When cubic TlBr(100)/TiO2(112) [I4_1/amd] is calculated with r2SCAN+rVV10 with HSE06 band edges, the valence offset (film less substrate) is 3.02 eV and the conduction offset (film less substrate) is 1.28 eV. When Mg4TiN4 (space group Cmcm) is calculated with DFT (r2SCAN), the volume is 12.2 Å³ per atom.